Calculated properties

When Cs2NaBP2 [Immm] is calculated with r2SCAN, the calculated E$_g$ is 1.18 eV.
When H1 Na1 S1 [R3m, #160] is calculated with DD-RSH-CAM, the calculated E$_g$ is 5.98 eV.